Sc8C3N [R-3m], neutral H interstitial, 48-atom cell, from the pure elements / PET-OMAD-S (machine-learned potential) / formation energy: -1.07 eV
PdRaO₂ [Cmcm, #63], neutral O-site vacancy (V_O), 32-site supercell, all Δμ = 0 relative to the elemental phases / r²SCAN / formation energy: 2.80 eV
MoNi9Ga2 [P4/mmm], neutral Ni vacancy (site 1 of 4), 48-atom cell, from the pure elements / BEEF-vdW (remark: doubtful: it includes the strain energy of another functional's geometry) / formation energy: 1.60 eV
TaHf₃Se₈ [P3̄m1, #164], neutral Se-site vacancy (V_Se) (site 1 of 4), 36-site supercell, all Δμ = 0 relative to the elemental phases / MS-PBEl (remark: doubtful: it includes the strain energy of another functional's geometry) / formation energy: 3.27 eV
Ca2Au3InGa4 [P-4m2], neutral Ca-on-Au antisite (5-fold site), 30-atom cell, from the pure elements / r²SCAN+D3(BJ)-ATM / formation energy: 2.20 eV
W2Ir9Pd [P4/mmm], neutral Pd vacancy, 48-atom cell, from the pure elements / GGA-PBEsol / formation energy: 1.78 eV
In₆P₂As₃Sb [Pmm2, #25], neutral In-site vacancy (V_In) (site 2 of 4), 24-site supercell, all Δμ = 0 relative to the elemental phases / PBEsol+D3(BJ) (remark: doubtful: it includes the strain energy of another functional's geometry) / formation energy: 3.99 eV
indium arsenide (InAs) [P4₂/mnm, #136], neutral In self-interstitial (Inᵢ), In-rich environment, 32 atoms per supercell / r²SCAN (remark: doubtful) / formation energy: 1.59 eV
La9ScSn2 [P4/mmm], neutral La vacancy (site 4 of 4), 24-atom cell, from the pure elements / GGA-PBEsol / formation energy: 1.35 eV
PtSrTeO₆ [P312, #149], neutral Xe in an interstitial position (Xeᵢ), 27-site supercell, all Δμ = 0 relative to the elemental phases / GGA-PBEsol / formation energy: 5.23 eV
Zr₃HfN₂ [Cmmm, #65], neutral N-site vacancy (V_N) (site 3 of 3), 24-site supercell, all Δμ = 0 relative to the elemental phases / BEEF-vdW (remark: doubtful: it includes the strain energy of another functional's geometry) / formation energy: 3.88 eV
ZrWMo2S8 [P3m1], neutral S vacancy (site 4 of 8), 36-atom cell, from the pure elements / optB88-vdW (remark: doubtful: it includes the strain energy of another functional's geometry) / formation energy: 3.55 eV
Bi₃Ba₅O [Fmmm, #69], neutral O-site vacancy (V_O), 36-site supercell, all Δμ = 0 relative to the elemental phases / GGA-PBEsol / formation energy: 4.80 eV
Mo₂NbTa₄C₇ [Cm, #8], neutral Mo-on-Ta antisite defect (Mo_Ta) (site 3 of 4), 42-site supercell, all Δμ = 0 relative to the elemental phases / PET-OMat-S (machine-learned potential) / formation energy: 1.42 eV
Ba3Cr2S6 [R-3c], neutral Ba interstitial, 44-atom cell, from the pure elements / r²SCAN (remark: not the ground state) / formation energy: 0.04 eV
InNbTi₂ [P4/mmm, #123], neutral In-on-Nb antisite defect (In_Nb), 32-site supercell, all Δμ = 0 relative to the elemental phases / GGA-PBEsol / formation energy: -0.17 eV
Mo₂TiWTe₈ [P6̄m2, #187], neutral W-on-Mo antisite defect (W_Mo), 48-site supercell, all Δμ = 0 relative to the elemental phases / r²SCAN+SOC (remark: doubtful: it includes the strain energy of another functional's geometry) / formation energy: 0.70 eV
β-mercury, neutral vacancy (V_Hg), 32-site supercell, all Δμ = 0 relative to the elemental phases / GGA-PBEsol / formation energy: 0.27 eV
Ge₃Si₆C [Imm2, #44], neutral Ge-site vacancy (V_Ge) (site 3 of 3), 50-site supercell, all Δμ = 0 relative to the elemental phases / AM05 (remark: doubtful: it includes the strain energy of another functional's geometry) / formation energy: 1.74 eV
MgLa₂CBi [P4/mmm, #123], neutral B in an interstitial position (Bᵢ), 40-site supercell, all Δμ = 0 relative to the elemental phases / AM05 (remark: doubtful: it includes the strain energy of another functional's geometry) / formation energy: 2.13 eV
Bi₃Ca₄Ba₂F₂ [I4/mmm, #139], neutral Bi-site vacancy (V_Bi) (8-fold site), 33-site supercell, all Δμ = 0 relative to the elemental phases / r²SCAN / formation energy: 4.17 eV
MoNbN₂ [P6̄m2, #187], neutral N-site vacancy (V_N), 36-site supercell, all Δμ = 0 relative to the elemental phases / optB88-vdW (remark: doubtful: it includes the strain energy of another functional's geometry) / formation energy: 1.95 eV
CdMg₃CsAs₃ [Pmm2, #25], neutral Mg-on-Cd antisite defect (Mg_Cd), 32-site supercell, all Δμ = 0 relative to the elemental phases / MACE-MPA-0 (machine-learned potential) / formation energy: -0.73 eV
Cs₄ClI₃ [Cmmm, #65], neutral I self-interstitial (Iᵢ), 32-site supercell, all Δμ = 0 relative to the elemental phases / HSE (remark: doubtful: it includes the strain energy of another functional's geometry) / formation energy: 0.98 eV